Calculated properties

crystal & space group & method & remark & result \\
\hline
Nb3TeI7 & P3m1 & DFT-LDA & doubtful: it includes the strain energy of another functional's geometry & ΔH$_f$ -0.91 eV per atom \\
ordered AlP$_{0.8}$Sb$_{0.2}$ & R3m & PET-OMat-S (machine-learned potential) & - & ΔH$_f$ -0.48 eV per atom \\
Ir$_5$Ni$_2$Ge$_4$ & P3m1 & DFT (PBEsol) & - & density of states within about 0.4 eV of the Fermi energy 0.577 states/eV per atom \\
Li$_4$RhAg$_3$ & R-3m & DFT-LDA & - & density of states within about 0.2 eV of the Fermi energy 0.295 states/eV per atom \\